Computed values

Within B3LYP-D4/C-PCM, intermediate IM2 in the Ga-O bond-breaking reaction of HF2⁻(aq) with the Ga2O3 model cluster Ga(OH)F(H2O)-OGa(OH)2(H2O) (3 further explicit waters, etchant at 1 mol/L, a path on which the metal first binds the new group; at this point: with the bond whole and a new group other than water on the metal) is found to have a length of the Ga–O bond to the leaving group of 2.023 Å.
Ru(Me-amd)2 adsorbed on Ru(10-15) (Me-amd: N,N'-dimethylacetamidinate) was studied in r²SCAN+rVV10//rev-vdW-DF2 (remark: the same calculation in rev-vdW-DF2 missed its lab check), where its reaction energy to form it from solid ruthenium and gaseous CH4, NH3 and H2 equals 5.59 eV.
wurtzite Al0.75Sc0.25N with Y on 12.5% of the cation sites (stress-free, one quasi-random Al30Sc12Y6N48 cell, single domain) was studied in HSE06 (remark: not checked against measurements), where its piezoelectric coefficient e33 equals 2.59 C m⁻², its piezoelectric coefficient e31 equals -0.75 C m⁻², its piezoelectric coefficient e15 equals -0.27 C m⁻² and its effective piezoelectric stress coefficient e31,f of a clamped film equals -2.40 C m⁻².
Within rev-vdW-DF2//r²SCAN+rVV10, the reaction SiH2I2(g) → SiH2I* + I* (dissociative adsorption; the two halves go to neighbouring atoms of two dimers in one row) at whichever two nearby dimer atoms give the lowest path (bare Si and bare Si) on clean Si(001)-2×1 (2.36 nm² cell) (remark: r2SCAN+rVV10 missed its lab check on barriers; a lower path may exist; a state with two lone dangling bonds may have a lower, spin-polarized form) is found to have a ΔE‡ (from the adsorbed state) of 0.16 eV, an energy of the transition state above the separated reactants of -0.60 eV, a reverse activation barrier Ea(rev) of 1.96 eV and an overall barrier height, largest energy difference between any state and a later, higher one of 0.16 eV.